GaAu<sub>2</sub>TiLa (I-4m2) was studied in r2SCAN+SOC, where its mean atomic volume equals 21 Å³ per atom.